Simulation summary

We ran HSE06 on r2SCAN+rVV10 geometries on perovskite SrTiO₃ with 1 In and 1 Nb both substituting for Ti per 8 formula units (most stable configuration found, fully relaxed cell, P1 symmetry) (remark: not checked against measurements) and found that its calculated VBM–CBM gap is 3.43 eV.
We ran HSE06 on r2SCAN+rVV10 geometries on polar orthorhombic (Pca21) Hf0.5Zr0.5O2 with Er on 6.25% of the cation sites and compensating vacancies on 1.56% of the O sites ((001) film at -2% biaxial strain, one quasi-random Hf15Zr15Er2O63 cell, uniform polarization reversal with the polar and spacer layers swapping roles) (remark: 4f levels left out) and found that its calculated VBM–CBM gap (at the transition state) is 5.18 eV.
We ran r2SCAN on La-doped antipolar Pbca HfO₂ (La on 6.25% of cation sites, compensating vacancies on 1.56% of O sites) with the dopants filling adjacent cation planes normal to the polar-phase b axis one after another (Hf₃₀La₂O₆₃ periodic cell, no epitaxial constraint, relaxed lattice) (remark: not checked against measurements) and found that its calculated VBM–CBM gap (counting any defect levels) is 4.61 eV.
We ran HSE06 on r2SCAN+rVV10 geometries on polar Pca2₁ HfO₂ containing Sr on 3.12% of cation sites together with compensating O-site vacancies on 1.56% of O sites ((001) film, +2% biaxial strain, one Hf₃₁SrO₆₃ SQS, lowest-barrier unconstrained switching path found, 32 f.u.) and found that its calculated VBM–CBM gap (at the transition state) is 5.37 eV.
We ran r2SCAN on polar orthorhombic (Pca21) HfO2 with Er on 6.25% of the cation sites and compensating vacancies on 1.56% of the O sites (clamped to the polar phase's (111) plane at -2% biaxial strain, in its own lowest orientation, one quasi-random Hf30Er2O63 cell) (remark: not checked against measurements; 4f levels left out) and found that its calculated VBM–CBM gap (counting any defect levels) is 3.85 eV.
When polar Pca2₁ HfO₂ containing Sc on 12.5% of cation sites together with compensating O-site vacancies on 3.12% of O sites ((111) film with εxx = εyy = 0% in the film plane, one Hf₂₈Sc₄O₆₂ SQS supercell, all polar units switched together via the tetragonal phase) is calculated with HSE06 on r2SCAN+rVV10 geometries (remark: the tetragonal structure is distorted), the calculated VBM–CBM gap (at the transition state) is 5.71 eV.
When a 4-layer stack of GaSe in AbbA BaaB AbbA BaaB stacking (sites lettered from the bottom, anions in capitals) is calculated with HSE06 on r2SCAN+rVV10 geometries (remark: not checked against measurements), the calculated VBM–CBM gap is 2.14 eV.
When layered hexagonal (held flat) ZnS with Ca on 8.33% of the cation sites (stress-free, one quasi-random Zn44Ca4S48 cell) is calculated with HSE06 on r2SCAN+rVV10 geometries (remark: this method missed its lab check), the calculated VBM–CBM gap (counting any defect levels) is 2.68 eV.
We ran LDA on a van der Waals bilayer of WSSe in AbA BcB registry with the S sides of its two S-W-Se layers facing each other (-2% in-plane biaxial strain, sites labeled bottom to top, uppercase for anions and lowercase for cations) (remark: not checked against measurements) and found that its calculated VBM–CBM gap is 1.06 eV.
When polar Pca2₁ Hf₀.₅Zr₀.₅O₂ containing Al on 6.25% of cation sites together with compensating O-site vacancies on 1.56% of O sites ((001) film, +1% biaxial strain, one Hf₁₅Zr₁₅Al₂O₆₃ SQS, lowest-barrier unconstrained switching path found, 32 f.u.) is calculated with HSE06 on r2SCAN+rVV10 geometries, the calculated VBM–CBM gap (at the transition state) is 4.97 eV.
We ran r2SCAN+rVV10 on wurtzite Zn₀.₆₇Mg₀.₃₃O with Na on 8.33% of the cation sites and compensating vacancies on 4.17% of the O sites (cell and ions relaxed to zero stress, single Zn₂₈Mg₁₆Na₄O₄₆ SQS cell) (remark: the same calculation in HSE06 missed its lab check) and found that its calculated VBM–CBM gap (counting any defect levels) is 1.78 eV.
When a bilayer of SnSSe (S-Sn-Se from the bottom) on HfSe2 in AbC BaC stacking (sites lettered from the bottom, anions in capitals, strained to a common lattice) is calculated with HSE06 on r2SCAN+rVV10 geometries (remark: not checked against measurements), the calculated VBM–CBM gap is 0.93 eV.
We ran HSE06 on r2SCAN+rVV10 geometries on charge-compensated Ba-doped tetragonal Hf₀.₅Zr₀.₅O₂ (P42/nmc) with Ba on 3.12% of cation sites and vacancies on 1.56% of O sites (Zr₁₆Hf₁₅BaO₆₃ SQS supercell, one configuration, matched to the polar phase's (001) plane at -3% biaxial strain, own lowest-energy orientation) (remark: not checked against measurements; the tetragonal cell is distorted, and is tetragonal only on average) and found that its calculated VBM–CBM gap (counting any defect levels) is 5.61 eV.
When antipolar orthorhombic (Pbca) HfO2 with La on 12.5% of the cation sites and compensating vacancies on 3.12% of the O sites (clamped to the polar phase's (111) plane at -2% biaxial strain, in its own lowest orientation, one quasi-random Hf28La4O62 cell) is calculated with HSE06 on r2SCAN+rVV10 geometries (remark: not checked against measurements), the calculated VBM–CBM gap (counting any defect levels) is 5.52 eV.
We ran HSE06 on r2SCAN+rVV10 geometries on Zn-Ti co-doped wurtzite AlN with 8.33% Zn and 8.33% Ti on the cation sites ((0001) film, -1% biaxial strain, Al₄₀Zn₄Ti₄N₄₈ SQS cell, homogeneous polarization switching via the h-BN-like structure) and found that its calculated VBM–CBM gap (at the transition state) is 2.35 eV.
We ran HSE06 on r2SCAN+rVV10 geometries on polar Pca2₁ HfO₂ containing Li on 6.25% of cation sites together with compensating O-site vacancies on 4.69% of O sites (zero pressure, single Hf₃₀Li₂O₆₁ SQS realization, lowest switching path found with all atoms free to move independently, 32 f.u.) and found that its calculated VBM–CBM gap (at the transition state) is 5.86 eV.
When a CaTiO₃-based perovskite alloy with 6 Nd on the Ca sublattice and 6 Al on the Ti sublattice per 8 formula units (one quasi-random supercell, relaxed to zero stress, SG Pm) is calculated with DD-PBE0 on r2SCAN+rVV10 geometries (remark: not checked against measurements; 4f levels left out), the calculated VBM–CBM gap is 4.83 eV.
When polar orthorhombic (Pca2_1) Hf₀.₅Zr₀.₅O₂, Al on 6.25% of cation sites, Gd on 6.25% of cation sites, compensating O vacancies on 3.12% of O sites (cell and ions relaxed to zero stress, single Hf₁₄Zr₁₄Al₂Gd₂O₆₂ SQS cell) is calculated with HSE06 on r2SCAN+rVV10 geometries (remark: not checked against measurements; 4f levels left out), the calculated VBM–CBM gap (counting any defect levels) is 5.14 eV.
We ran HSE06 on r2SCAN+rVV10 geometries on Sr-Ti co-doped wurtzite AlN with 4.17% Sr and 4.17% Ti on the cation sites (zero pressure, single Al₄₄Sr₂Ti₂N₄₈ SQS realization, lowest switching path found with all atoms free to move independently, 48 f.u.) and found that its calculated VBM–CBM gap (at the transition state) is 3.60 eV.
When selenium-substituted Zn₀.₆₇Mg₀.₃₃O in the wurtzite structure at an anion-site concentration of 2.08% (zero pressure, single Zn₃₂Mg₁₆O₄₇Se SQS realization, lowest switching path found with all atoms free to move independently, 48 f.u.) is calculated with HSE06 on r2SCAN+rVV10 geometries, the calculated VBM–CBM gap (at the transition state) is 2.86 eV.
We ran DD-PBE0 on r2SCAN+rVV10 geometries on rutile TiO2 with 1 Sc for Ti and 1 V for Ti in 16 formula units (lowest arrangement found, stress-free, space group Cm) (remark: not checked against measurements) and found that its calculated VBM–CBM gap is 2.80 eV.
We ran rev-vdW-DF2 with spin-orbit coupling on a van der Waals bilayer of MoSSe in AbA BcB registry with the S sides of its two S-Mo-Se layers facing each other (vertical pressure Pz = 2 GPa, site labels in bottom-up order, uppercase anions) (remark: not checked against measurements) and found that its calculated VBM–CBM gap is 0.72 eV.
When rutile-structured TiO₂ with Ti-site co-substitution of 3 P and 1 Li per 16-f.u. supercell (most stable configuration found, fully relaxed cell, P1 symmetry) is calculated with DD-PBE0 on r2SCAN+rVV10 geometries (remark: not checked against measurements; the rutile cell can't hold a distortion that may lower it), the calculated VBM–CBM gap is 3.89 eV.
We ran rev-vdW-DF2 with spin-orbit coupling on an antiparallel bilayer of CdI2-type ZnI2 in AbC AcB stacking (sites lettered from the bottom, anions in capitals) (remark: not checked against measurements) and found that its calculated VBM–CBM gap is 1.52 eV.